Simulation summary

trigonal Li2ZrF6(10-11) on an α-BiNbO4(110) substrate by r2SCAN+rVV10 with HSE06 band edges -> valence offset (film less substrate) -2.91 eV, conduction offset (film less substrate) 1.94 eV
Pt(100) contact to monolayer GeSe by r2SCAN+rVV10 with HSE06 band edges (remark: the sheet didn't stay whole; this method failed a lab check: a barrier's change between two contacts, against spectra) -> electron barrier 0.822 eV, hole barrier 1.05 eV
orthorhombic Sr2Ta2O7(010)/cubic BaSnO3(110) interface by r2SCAN+rVV10 -> work of separation 1.15 J/m², shortest distance across 2.36 Å, interface dipole -0.234 eV
InxGa1−xAs (x = 0.875)/In0.75Al0.25As0.5P0.5 heterostructure (substrate: In0.75Al0.25As(001)) by HSE06+SOC -> electron barrier from the first layer into the second 0.551 eV, hole barrier from the first layer into the second 0.305 eV, theoretical first layer's gap 0.353 eV, theoretical second layer's gap 1.21 eV
P42/mnm SnO2(110) on F-43m GaP(110) by r2SCAN+rVV10 -> work of separation 1.44 J/m², shortest distance across 1.67 Å, interface dipole 1.03 eV
fcc Au(111)/monoclinic CaGa4O7(110) interface by r2SCAN+rVV10 (remark: this method failed a lab check: work of separation) -> work of separation 1.09 J/m²
GaAs0.5625Sb0.4375/In0.0625Al0.875Ga0.0625As on AlAs0.75Sb0.25(001) by HSE06+SOC -> electron barrier from the first layer into the second 0.136 eV, hole barrier from the first layer into the second 0.878 eV, theoretical first layer's gap 0.796 eV, theoretical second layer's gap 1.81 eV
Zn0.4375Cd0.5625Se/Zn0.1875Cd0.1875Mg0.625S0.125Se0.875 on InP(001) by HSE06+SOC -> electron barrier from the first layer into the second 0.634 eV, hole barrier from the first layer into the second 0.520 eV, theoretical first layer's gap 1.68 eV, theoretical second layer's gap 2.84 eV
RaLaFe2O5 (Pmma) by r2SCAN -> volume 13.8 Å³/atom
rock-salt LiF(100) on a trigonal La2O3(0001) substrate by r2SCAN+rVV10 with HSE06 band edges -> valence offset (film less substrate) -3.11 eV, conduction offset (film less substrate) 3.46 eV
β-Al0.5In0.25Ga1.25O3/β-(AlxGa1−x)2O3 (x = 0.375) heterostructure (substrate: β-Al0.75Ga1.25O3(010)) by a dielectric-dependent hybrid+SOC (remark: this method failed a lab check: barrier for holes) -> hole barrier from the first layer into the second 0.111 eV
Hf3Y electrode on amorphous ZrO2 by r2SCAN (remark: a learned potential made the glass) -> work function of the parted electrode 3.27 eV, unrelaxed work of separation 4.14 J/m²